First-principles data

Within harmonic transition-state theory on RPBE//rev-vdW-DF2, the reaction RhO(EtCp)* → RhO* + (EtCp)* on Rh(100) (remark: further bonds break past the saddle) is found to have a log10 of the backward rate constant in s⁻¹ (300 °C, per site at unit coverages) of 4.2.
Within harmonic transition-state theory on r2SCAN+rVV10//rev-vdW-DF2, the reaction Ru(C2H5)Cp(CO)2* → RuCp(CO)2* + C2H5* on Ru(10-15) (remark: the same calculation in rev-vdW-DF2 missed its lab check on barriers; an adsorbate's ring lies on the surface, and has nearly left its metal) is found to have a log10 of the backward rate constant in s⁻¹ (300 °C, per site at unit coverages) of -15.1.
Within harmonic transition-state theory on r2SCAN+rVV10//rev-vdW-DF2, the reaction TiCpCl3* → Ti(cyclo[CCHCHCHCH])Cl3* + H* on Si/Ti-terminated C54-TiSi2(131) (axes a < b < c) (remark: the same calculation in rev-vdW-DF2 missed its lab check on barriers; an adsorbate's ring lies on the surface, and has nearly left its metal; close to its periodic image, so may depend on the cell's size; the barrier may be too low, as DFT didn't follow the whole path; a much lower path may exist; it probably has a faster way to split) is found to have a log10 of the backward rate constant in s⁻¹ (300 °C, per site at unit coverages) of -2.1.